Calculated properties

Q: What does PBE give for the BaTh2RhIr2(010) surface (space group #63)?
A: The surface energy is 0.14 J/m2.

Task: estimate the r2SCAN result for the La4Ru3Al5(010) surface (space group #38).
Answer: surface energy 1.09 J/m2

Task: estimate the r2SCAN result for the CaYSi2(001) surface (space group #59).
Answer: surface energy 0.56 J/m2

Task: estimate the PBE result for the cubic U3Si(111) surface.
Answer: surface energy 1.73 J/m2

Q: What does r2SCAN give for the Ba2Rh5B4(100) surface (space group #12) (remark: perhaps lowered by a distortion)?
A: The surface energy is 0.92 J/m2.

Q: What does r2SCAN give for the Nd3Cu4Ge4(121) surface (space group #71)?
A: The surface energy is 1.19 J/m2.

Q: What does r²SCAN+rVV10 give for the ZrCu2P2(01-11) surface (space group #164)?
A: The surface energy is 0.98 J/m2.

Task: estimate the r2SCAN result for the Sr2Pd2Tl(001) surface (space group #71).
Answer: surface energy 0.64 J/m2

Q: What does r²SCAN+rVV10 give for the NbRhSn half-Heusler(100) surface?
A: The surface energy is 2.47 J/m2.

Task: estimate the r²SCAN+rVV10 result for the UB2O6(001) surface (space group #15).
Answer: surface energy 0.21 J/m2

Q: What does PBE give for the Sc2Os(001) surface (space group #139)?
A: The surface energy is 0.77 J/m2.

Q: What does r2SCAN give for the (331) surface of Ac (space group Fm-3m)?
A: The surface energy is 0.68 J/m2.

Task: estimate the r²SCAN+rVV10 result for the PbSe2(213) surface (space group #140).
Answer: surface energy 0.47 J/m2

Task: estimate the r²SCAN+rVV10 result for the Pd2Pb2Ge(100) surface (space group #58).
Answer: surface energy 0.41 J/m2

Q: What does r2SCAN give for the BaPtTl(001) surface (space group #129)?
A: The surface energy is 0.50 J/m2.

Q: What does r2SCAN give for the (11-20) surface of SnMo6S8 (space group R-3)?
A: The surface energy is 0.49 J/m2.